According to HSE06-D3(BJ)//r2SCAN+rVV10, the reaction WF5* + H2 → WHF4* + HF on Cu2O(100) (5.6 bridging OH/nm², a model of copper's native oxide) after O-H* + WF6 → O-WF5* + HF, with its product in place (cell footprint 1.43 nm²) (remark: not checked against measurements) has a ΔEr for non-interacting reactants going to non-interacting products of 1.47 eV. According to rev-vdW-DF2//r2SCAN+rVV10, the reaction Mo(C6H6)(C6H6·H)* + H2 → MoH(C6H6)* + C6H6·H2 on methylated amorphous SiO2 (a model of SiOCH), with 2.8 Si-CH3 and 1.4 OH per nm², carrying the product of O-H* + Mo(C6H6)2 → O-Mo(C6H6)(C6H6·H)* (cell footprint 1.45 nm²) (remark: not checked against measurements; one patch of a glass that a learned potential made; the slab may have a lower form) has a reaction energy before product desorption, relative to the separated reactants of 0.06 eV, a ΔEr for non-interacting reactants going to non-interacting products of 1.05 eV, a reaction energy from the separated reactants to the separated products, with the surface annealed of 0.96 eV and a desorption energy E_des of the gas-phase product of 0.99 eV. According to ωB97M-V//r2SCAN+rVV10, the reaction Ru(dmpd)* + H2 → RuH* + Hdmpd on hydroxylated monoclinic ZrO2(-111), with 4.5 bridging OH per nm², carrying the product of O-H* + Ru(dmpd)2 → O-Ru(dmpd)* + Hdmpd (cell footprint 1.33 nm²) (remark: not checked against measurements; a structure isn't fully relaxed; the precursor's own reaction is doubtful) has a ΔEr for non-interacting reactants going to non-interacting products of 3.29 eV and a desorption energy E_des of the gas-phase product of 3.15 eV. According to ωB97M-V//r2SCAN+rVV10, the reaction O-H* + MoO2Cl2 → O-MoO2Cl* + HCl at a full inhibitor layer of trimethoxy(propyl)silane (bound by Si(nPr)(OMe)3 + H* → SiC5H13O2* + CH4O; 2.0 per nm²), less one molecule per cell, on W native oxide, modeled as a-WO3 with 4.1 OH/nm² (cell footprint 1.46 nm²) (remark: not checked against measurements; one patch of a glass that a learned potential made) has a reaction energy before product desorption, relative to the separated reactants of -0.35 eV. According to rev-vdW-DF2//r2SCAN+rVV10, the reaction Hf(NMe2)4 → C8H23HfN4* + H* (by C-H scission, on the surface's metal atoms; Hf(NMe2)4 = tetrakis(dimethylamido)hafnium) at a full inhibitor layer of aniline (bound by aniline → C6H6N* + ½ H2; 3.5 per nm²) on 0.50 ML O/W(110) in the (2×1) phase (3-fold hollow sites) (cell footprint 1.70 nm²) (remark: not checked against measurements; a product has no bond to the surface, and might desorb) has a reaction energy before product desorption, relative to the separated reactants of 0.11 eV. According to optB88-vdW//r2SCAN+rVV10, the reaction C5H14NSi* → CH3* + C4H11NSi* at a full inhibitor layer of (dimethylamino)trimethylsilane (bound by SiMe3(NMe2) → SiC5H14N* + ½ H2; 2.0 per nm²) on pristine Co(0001) (cell footprint 1.47 nm²) (remark: r2SCAN+rVV10 missed its lab check on layers' densities and losses; the products may lie far above their lowest places) has a reaction energy to the adsorbed products of 0.28 eV. According to rev-vdW-DF2//r2SCAN+rVV10, the reaction Hf(NMe2)4 → HfC8H24N4(H)* (in which the surface's O-H bond parts, with what it took from the surface in brackets; Hf(NMe2)4 = tetrakis(dimethylamido)hafnium) at a full inhibitor layer of dichlorodimethylsilane (bound by SiMe2Cl2 + H* → SiC2H6Cl* + HCl; 3.3 per nm²), less one molecule per cell, on amorphous HfO2 with 6.7 OH per nm² (1.19 nm² cell) (remark: not checked against measurements; a product has no bond to the surface, and might desorb; one patch of a glass that a learned potential made) has a reaction energy before product desorption, relative to the separated reactants of -0.44 eV. At the optB88-vdW//r2SCAN+rVV10 level, the reaction O-H* + CoCp(CO)2 → O-Co(CO)2* + CpH (CoCp(CO)2 = dicarbonyl(cyclopentadienyl)cobalt) on TiN(111), with a full layer of O in the places of the next N, and H on one O in three (0.93 nm² cell) (remark: not checked against measurements; a structure isn't fully relaxed) shows a reaction energy before product desorption, relative to the separated reactants of -0.19 eV and a desorption energy E_des of the gas-phase product of 1.02 eV.